{"compound": "Mg3HgTe4", "space_group": "P-43m", "method": "r2SCAN meta-GGA", "cell volume per atom [Å³ per atom]": 34.1}